Calculated properties

With r2SCAN+D3(BJ), we obtain for Zr$_2$Sn$_2$S$_5$Se$_3$ (space group P3m1, No. 156) a hole effective mass m$_h$* harmonically averaged over directions of 0.357 m_e.
With DFT (PBEsol), we obtain for LiNO3 (space group R-3c) (+1.5% uniaxial strain along [1-100]) (remark: doubtful) a hole effective mass m$_h$* harmonically averaged over directions of 3.485 m_e.
With MGGAC, we obtain for rhombohedral LAO ([1$\bar{1}$00]–[11$\bar{2}$0] shear strain: +3.6%) a hole effective mass m$_h$* harmonically averaged over directions of 1.521 m_e.
Calculations on C$_6$H$_7$FO$_3$ (space group P1, No. 1) (P = 2 GPa) with mBEEF (remark: doubtful) yield a hole effective mass m$_h$* harmonically averaged over directions of 6.155 m_e.
With r2SCAN meta-GGA, we obtain for In$_3$AlGaP$_2$As$_3$ (space group Pm, No. 6) (-2.4% [001] uniaxial strain, lateral dimensions fixed) a hole effective mass m$_h$* harmonically averaged over directions of 0.167 m_e, a strain energy of 6.007 meV/atom and a uniaxial stress (tension positive) of -3.280 GPa.
With r2SCAN+rVV10, we obtain for carbon disulfide (space group P4$_2$/mnm, No. 136) (remark: doubtful) a hole effective mass m$_h$* harmonically averaged over directions of 1.183 m_e.
With r2SCAN+D3(BJ), we obtain for C$_8$H$_7$NO$_2$ (space group P2$_1$, No. 4) (remark: doubtful) a hole effective mass m$_h$* harmonically averaged over directions of 2.240 m_e.
With r2SCAN meta-GGA, we obtain for Sr$_3$Pb$_5$O$_8$ (space group I4mm, No. 107) (keeping the Ba$_3$Pb$_5$O$_8$ lattice) a hole effective mass m$_h$* harmonically averaged over directions of 2.251 m_e and a median ħω of optical transitions of 5.354 eV.
Calculations on C6H14Se5 (space group C2) (at 3 GPa) with rVV10 (remark: doubtful) yield a hole effective mass m$_h$* harmonically averaged over directions of 0.932 m_e.
Calculations on CF$_5$NS$_2$ (space group P$\bar{1}$, No. 2) with HSE06+D3 (remark: doubtful) yield a hole effective mass m$_h$* harmonically averaged over directions of 6.397 m_e.
Calculations on C3H6CrN2O6 (space group P21/m) (-1.5% biaxial strain in the (001) plane) with r2SCAN+rVV10 (remark: doubtful) yield a hole effective mass m$_h$* harmonically averaged over directions of 4.729 m_e.
With rVV10, we obtain for Ga2Te2ClBr (space group Cm) a hole effective mass m$_h$* harmonically averaged over directions of 0.617 m_e, a G$_H$ of 6.89 GPa, a Hill-averaged Young's modulus of 18.03 GPa and a ν$_{VRH}$ of 0.307.
Calculations on FrKAlAgCl6 (space group F-43m) with SCAN (remark: doubtful) yield a hole effective mass m$_h$* harmonically averaged over directions of 1.169 m_e.
Calculations on Rb$_3$TcO$_4$ (space group I$\bar{4}$2m, No. 121) (uniaxially strained by +1% along [100]) with mBJ (remark: doubtful) yield a hole effective mass m$_h$* harmonically averaged over directions of 8.617 m_e.
Calculations on KLiSe (space group P4/nmm, No. 129) with WC (remark: doubtful) yield a hole effective mass m$_h$* harmonically averaged over directions of 0.989 m_e.
With DFT (PBEsol), we obtain for PbAg2GeO4 (space group I222) (at 8 GPa) a hole effective mass m$_h$* harmonically averaged over directions of 0.803 m_e.
Calculations on alpha-boron (+2.4% (11$\bar{2}$0) biaxial strain, out-of-plane dimension fixed) with r2SCAN meta-GGA yield a hole effective mass m$_h$* harmonically averaged over directions of 0.291 m_e, a strain energy of 14.22 meV/atom and a mean in-plane normal stress in the tension-positive convention of 12.71 GPa. Measurements on unstrained B (β-rhombohedral, R-3m) find a hole mass of 1.8 m_e.
Calculations on CaLiAs (space group P$\bar{6}$m2, No. 187) with r2SCAN meta-GGA yield a hole effective mass m$_h$* harmonically averaged over directions of 0.743 m_e.
With rVV10, we obtain for C16H16N2S4 (space group P-1) (at 2 GPa) (remark: doubtful) a hole effective mass m$_h$* harmonically averaged over directions of 3.833 m_e.
With DFT (PBEsol), we obtain for Na$_2$InAlS$_4$ (space group I$\bar{4}$, No. 82) a hole effective mass m$_h$* harmonically averaged over directions of 0.737 m_e, a G$_H$ of 10.53 GPa, a Hill-averaged Young's modulus of 28.47 GPa, an elastic constant C$_{11}$ of 69.83 GPa and an elastic constant C$_{12}$ of 28.75 GPa.
With DFT-LDA, we obtain for 6H-SiC (space group P63mc) (+3.6% shear strain between [11-20] and [1-100]) a hole effective mass m$_h$* harmonically averaged over directions of 0.691 m_e. Measurements on unstrained SiC (6H, P63mc) find a hole mass of 1 m_e (single overall value).
With HISS, we obtain for RbNaIrF6 (space group P312) (remark: doubtful) a hole effective mass m$_h$* harmonically averaged over directions of 8.914 m_e.
Calculations on SbPTe$_2$S$_4$ (space group P1, No. 1) (keeping the AsPTe$_2$S$_4$ lattice) with r2SCAN meta-GGA yield a hole effective mass m$_h$* harmonically averaged over directions of 0.620 m_e.
With AK13, we obtain for zirconium germanate (space group P4/nbm, No. 125) (+2% biaxial strain parallel to (001)) (remark: doubtful) a hole effective mass m$_h$* harmonically averaged over directions of 1.310 m_e.
With rVV10, we obtain for C2H4N2Te2 (space group P21/c) (remark: doubtful) a hole effective mass m$_h$* harmonically averaged over directions of 0.940 m_e.
With DFT-LDA, we obtain for AlGaWO$_6$ (space group P$\bar{3}$1c, No. 163) a hole effective mass m$_h$* harmonically averaged over directions of 1.001 m_e.
Calculations on GaAl$_4$PAs$_4$ (space group R3m, No. 160) (keeping the InAl$_4$PAs$_4$ lattice) with DFT (PBEsol) yield a hole effective mass m$_h$* harmonically averaged over directions of 0.193 m_e.
Calculations on C7BrF4N (space group Pna21) (at 1 GPa) with rVV10 yield a hole effective mass m$_h$* harmonically averaged over directions of 2.885 m_e.
With DFT-LDA, we obtain for silver aluminium selenide (space group P3m1, No. 156) a hole effective mass m$_h$* harmonically averaged over directions of 0.496 m_e.
With DFT-LDA, we obtain for silicon tetrabromide (space group I$\bar{4}$3m, No. 217) (P = 1 GPa) a hole effective mass m$_h$* harmonically averaged over directions of 1.345 m_e.
Calculations on RbKC$_2$O$_2$ (space group Cmcm, No. 63) (+3% [010] uniaxial strain, lateral dimensions fixed) with r2SCAN meta-GGA (remark: doubtful) yield a hole effective mass m$_h$* harmonically averaged over directions of 2.740 m_e.
With HSE06 hybrid DFT, we obtain for NaYO2 (space group R-3m) (remark: doubtful) a hole effective mass m$_h$* harmonically averaged over directions of 2.574 m_e.